First-principles data

Ni3In in Pm-3m, no. 221; r2SCAN, with independent particles; imaginary part of the film's refractive index at 193 nm 1.74; n_film(193 nm) 1.42
CdI2-type RhTe2; r2SCAN+D4, with independent particles; imaginary part of the film's refractive index at 193 nm 1.30; n_film(193 nm) 1.59
Ni3(PO4)2 in Cmce, no. 64; r2SCAN+U with the gap of HSE06, with independent particles; imaginary part of the film's refractive index at 193 nm 0.37; n_film(193 nm) 1.92
ordered Hf0.5Ti0.5W2 in F-43m, no. 216; r2SCAN, with independent particles; imaginary part of the film's refractive index at 193 nm 2.68; n_film(193 nm) 1.61; film thickness required to reach an optical density of 3 at 193 nm 40 nm